First-principles data

diamond cubic Si (Fd-3m), Be on Si's site, charge -1, spin 1/2, about C3v symmetry, nucleus: Si with 3 Si at 2.36 Å and 1 Be at 2.37 Å, with the most spin; r2SCAN on HSE06 geometries (remark: probably depends on the cell's size); local spin population from Voronoi analysis: 0.160 electrons
polar orthorhombic hafnium oxide (Pca2_1, No. 29), substitutional nitrogen on the oxygen site (NO), charge 0, spin 1/2, on the O site with 3 Hf at a mean 2.10 Å, about C1 symmetry, nucleus: Hf with 1 N at 2.10 Å and 6 O at 2.11 to 2.24 Å, 2.1 Å from the atom with the most spin; r2SCAN on HSE06 geometries (remark: the electron may be partly the host's own); local spin population from Voronoi analysis: -0.004 electrons
4H-silicon carbide, fluorine–vacancy complex (FC–VSi), 4H polytype, charge +1, spin 1, on the hexagonal site of Si and the quasi-cubic site of C, about Cs symmetry, nucleus: Si with 4 C at 1.83 to 1.91 Å, 1.83 Å from the atom with the most spin, mean of 2 alike, the lower in isotropic coupling's size of 2 such; r2SCAN on HSE06 geometries; local spin population from Voronoi analysis: 0.003 electrons
beta-Si3N4 (P63/m), Mn on Si's site, charge 0, spin 3/2, about Cs symmetry, nucleus: Si with 4 N at 1.73 to 1.75 Å, 3.1 Å from the atom with the most spin, mean of 2 alike; hybrid DFT (HSE06); local spin population from Voronoi analysis: 0.008 electrons; net s-electron spin within the atom's projector augmented-wave sphere: 0.003 electrons; p-orbital spin population in the atom's PAW sphere: 0.005 electrons; integrated d spin density inside the atomic PAW sphere: 0.001 electrons